Simulation summary

Formula; System; Method; Remark; CQ(⁷⁵As) [MHz]; ηQ; Voronoi atomic spin population ρ [electrons]; s-projected spin magnetization within the atom's PAW sphere [electrons]; Np↑ − Np↓ in the atom's PAW sphere [electrons]; Atomic d spin population ρd (PAW sphere) [electrons]
ZB gallium monoarsenide; As-site C complexed with an As monovacancy, charge +1, spin 1/2, about Cs symmetry, nucleus: As with 4 Ga at 2.45 to 2.48 Å, 2.45 Å from the atom with the most spin, mean of 2 alike; HSE06; this charge is never the stable one; 27.2; 0.47; 0.031; 0.001; 0.011; 0.001